First-principles data

compound	space group	system	functional	remark	result
scandium orthotantalate	C2/c	-	DFT (PBEsol)	-	mean Sc-site bond distance (CN = 8) 2.230 Å
AlCuPdIr	F-43m	-	WC	doubtful: it includes the strain energy of another functional's geometry	formation energy from the elements -0.50 eV/atom
BiSrBaBr	R-3m	-	DFT (PBEsol)	-	volume per atom 40.6 Å³ per atom
TaCu3	P4/mmm	on the lattice of FeCu3	PET-OMat-S (machine-learned potential)	doubtful	ω_max(Γ) of the simulation cell 229.6 cm-1
InGa2Al3As4BiSb	Cm	-	r2SCAN0	-	volume per atom 25.7 Å³ per atom
MoAgLiO4	I-4	-	DFT (PBEsol)	doubtful	reciprocal of the direction-averaged inverse hole effective mass 8.996 m_0
Co2TiP2	P-3m1	-	r2SCAN+rVV10	-	volume per atom 12.7 Å³ per atom
AlMgBa4	P4/mmm	with the lattice vectors of Ba4MgIn	HISS	without LO-TO splitting	highest Γ-point phonon frequency 160 cm-1
Zr4C3O	Cmmm	-	HSE06 hybrid DFT	-	formation energy from the elements -1.51 eV/atom
Ga3PdSr2	Pmm2	-	DFT (PBEsol)	doubtful: it relaxed to a cell whose proportions differ from the given one's by over 8%	volume per atom 24.0 Å³ per atom
Cu4Ni	I4/m	-	AM05	-	average DOS within approximately ±0.2 eV of the Fermi level 0.422 states/eV per atom
Pd2HfSi2	I4/mmm	-	PET-OMAD-S (machine-learned potential)	-	formation energy from the elements -0.80 eV/atom
B20 chromium monosilicide	-	-	r2SCAN meta-GGA	without LO-TO splitting	highest Γ-point phonon frequency 488 cm-1
GaZn2V	P4/mmm	-	vdW-DF2	without LO-TO splitting	highest Γ-point phonon frequency 220 cm-1
Cr2SiMoC4	P3m1	-	r2SCAN+SOC	-	calculated band gap 0.00 eV
CsZnP	P63/mmc	-	DFT (PBEsol)	-	calculated band gap 0.37 eV